SrNiGe in Pnma / DFT-r2SCAN / quadrupole coupling size (Ni) 11.4 MHz / highest NQR line (Ni) 6.00 MHz / field gradient Vzz (Ge) -11.6 ×10²¹ V/m² / field gradient's asymmetry (Ge) 0.87 / quadrupole coupling size (Ge) 54.8 MHz / highest NQR line (Ge) 8.55 MHz
Ni2TaSn in P63/mmc / DFT-r2SCAN / quadrupole coupling size (Ta) 1308 MHz / highest NQR line (Ta) 280 MHz / field gradient Vzz (Sn) 12.6 ×10²¹ V/m² / field gradient's asymmetry (Sn) 0.00
Hf2Mn3Ge in R-3m / DFT-r2SCAN / quadrupole coupling size (Mn) 26.5 MHz / highest NQR line (Mn) 7.37 MHz / field gradient Vzz (Ge) 3.38 ×10²¹ V/m² / field gradient's asymmetry (Ge) 0.86 / quadrupole coupling size (Ge) 16.0 MHz / highest NQR line (Ge) 2.50 MHz
Sr2Mn3(HPO4)2(PO4)2 in P21/c / r²SCAN+U / quadrupole coupling size (H) 0.134 MHz / highest NQR line (H) 0.105 MHz
HfZrTiNi4As4 in Pm / DFT-r2SCAN / quadrupole coupling size (Zr) 14.1 MHz / highest NQR line (Zr) 4.16 MHz / field gradient Vzz (Ti) -3.52 ×10²¹ V/m² / field gradient's asymmetry (Ti) 0.93 / quadrupole coupling size (Ti) 21.0 MHz / highest NQR line (Ti) 4.08 MHz
Na2ZnGeO4 in Pc / DFT-r2SCAN / quadrupole coupling size (Ge) 3.59 MHz / highest NQR line (Ge) 0.591 MHz
SrAu2Zn2 in I4/mmm / DFT-r2SCAN / quadrupole coupling size (Zn) 1.75 MHz / highest NQR line (Zn) 0.524 MHz
AlTi2V2N3 in P63/mmc / DFT-r2SCAN / quadrupole coupling size (Ti) 2.44 MHz / highest NQR line (Ti) 0.496 MHz / field gradient Vzz (V) -0.95 ×10²¹ V/m² / field gradient's asymmetry (V) 0.22 / quadrupole coupling size (V) 1.20 MHz / highest NQR line (V) 0.255 MHz
V2Ru3In in P4/mmm / DFT-r2SCAN / quadrupole coupling size (In) 116 MHz / highest NQR line (In) 19.3 MHz
MgNi(TeO3)2 in C2/c / r²SCAN+U / quadrupole coupling size (Ni) 2.74 MHz / highest NQR line (Ni) 1.37 MHz / field gradient Vzz (Te) -46.6 ×10²¹ V/m² / field gradient's asymmetry (Te) 0.15
Sc4Ni2GaGe4 in C2/m / DFT-r2SCAN / quadrupole coupling size (Ga) 16.3 MHz / highest NQR line (Ga) 8.67 MHz
La2FeCuN in P4/mmm / DFT-r2SCAN / quadrupole coupling size (N) 0.318 MHz / highest NQR line (N) 0.239 MHz
Li2CuCl3 in Imm2 / DFT-r2SCAN / quadrupole coupling size (Cu) 1.47 MHz / highest NQR line (Cu) 0.781 MHz
RbK2Au3As2 in R-3m / r²SCAN+rVV10 / quadrupole coupling size (K) 1.19 MHz / highest NQR line (K) 0.596 MHz / field gradient Vzz (As) 1.00 ×10²¹ V/m² / field gradient's asymmetry (As) 0.00 / quadrupole coupling size (As) 7.53 MHz / highest NQR line (As) 3.77 MHz
Cs2NiPu3O12 in P-1 / r²SCAN+U / quadrupole coupling size (Ni) 2.96 MHz / highest NQR line (Ni) 1.57 MHz
CaMg5Pd2 in Immm / DFT-r2SCAN / quadrupole coupling size (Pd) 28.8 MHz / highest NQR line (Pd) 8.43 MHz